DFT results

At the ωB97M-V/SMD//B3LYP-D4 level, the first transition state in the aqueous cleavage of the Si-N bond of Si(NH2)2F-NHSiH3 (a cluster model of silicon nitride) by acid hydrolysis with H3O⁺ (4 further explicit waters, etchant at 1 mol/L, associative path; at this point: Si-O forms) shows a Si-N Wiberg bond order (bond to the leaving group) of 0.82, an intrinsic atomic orbital charge on the central Si of 1.89 e, an intrinsic atomic orbital charge on the leaving N of -1.20 e and a Si-O Wiberg bond order (forming bond) of 0.09.
At the ωB97M-V/SMD//B3LYP-D4 level, the first transition state in the aqueous cleavage of the Si-N bond of Si(NH2)3-NHSiH3 (a cluster model of silicon nitride) by F⁻ (3 further explicit waters, etchant at 1 mol/L, associative path; at this point: Si-F forms) shows a Si-N Wiberg bond order (bond to the leaving group) of 0.75, an intrinsic atomic orbital charge on the central Si of 1.73 e, an intrinsic atomic orbital charge on the leaving N of -1.19 e and a Si-F Wiberg bond order (forming bond) of 0.15.
According to ωB97M-V/SMD//B3LYP-D4, the third intermediate in the aqueous cleavage of the Si-N bond of SiF3-N(SiH3)2 (a cluster model of silicon nitride) by NH2O⁻ (3 further explicit waters, etchant at 1 mol/L, associative path; at this point: adduct) has a Si-N Wiberg bond order (bond to the leaving group) of 0.70, an intrinsic atomic orbital charge on the central Si of 1.94 e, an intrinsic atomic orbital charge on the leaving N of -1.33 e and a Si-O Wiberg bond order (new bond) of 0.71.
At the ωB97M-V/SMD//B3LYP-D4 level, the third intermediate in the aqueous cleavage of the Si-N bond of Si(NHSiH3)2F-NHSiH3 (a cluster model of silicon nitride) by water (helped by HF) (3 further explicit waters, etchant at 1 mol/L, associative path; at this point: adduct) shows a Si-N Wiberg bond order (bond to the leaving group) of 0.42, an intrinsic atomic orbital charge on the central Si of 1.79 e, an intrinsic atomic orbital charge on the leaving N of -0.94 e and a Si-O Wiberg bond order (new bond) of 0.67.
At the ωB97M-V/SMD//B3LYP-D4 level, the first intermediate in the aqueous cleavage of the Si-N bond of Si(NHSiH3)2(NH2)-NHSiH3 (a cluster model of silicon nitride) by acid hydrolysis with H3O⁺ (3 further explicit waters, etchant at 1 mol/L, associative path; at this point: adduct) shows a Si-N Wiberg bond order (bond to the leaving group) of 0.76, an intrinsic atomic orbital charge on the central Si of 1.71 e, an intrinsic atomic orbital charge on the leaving N of -1.15 e and a Si-O Wiberg bond order (new bond) of 0.39.
According to ωB97M-V/SMD//B3LYP-D4, the fifth transition state in the aqueous cleavage of the Si-N bond of Si(SiH3)(NH2)2-NHSiH3 (a cluster model of silicon-rich nitride) by water (helped by H3PO4) (3 further explicit waters, etchant at 1 mol/L, associative path; at this point: Si-N breaks) has a Si-N Wiberg bond order (bond to the leaving group) of 0.21, an intrinsic atomic orbital charge on the central Si of 1.40 e and an intrinsic atomic orbital charge on the leaving N of -0.97 e.
At the ωB97M-V/SMD//B3LYP-D4 level, the first intermediate of Si-N bond cleavage by H2PO4⁻ in the silicon nitride cluster model SiF3-NHSiH3 in aqueous solution (3 further explicit waters, etchant at 1 mol/L, associative path; at this point: adduct) shows a Si-N Wiberg bond order (bond to the leaving group) of 0.79, an intrinsic atomic orbital charge on the central Si of 1.95 e, an intrinsic atomic orbital charge on the leaving N of -1.19 e and a Si-O Wiberg bond order (new bond) of 0.61.
At the ωB97M-V/SMD//B3LYP-D4 level, the second activated complex formed as water breaks the Si–N bond of Si(OH)3-NH2 (a cluster mimicking silicon nitride) with the help of H3PO4 in an aqueous medium (3 further explicit waters, etchant at 1 mol/L, associative path; at this point: H transfer) shows a Si-N Wiberg bond order (bond to the leaving group) of 0.44, an intrinsic atomic orbital charge on the central Si of 1.86 e and an intrinsic atomic orbital charge on the leaving N of -0.76 e.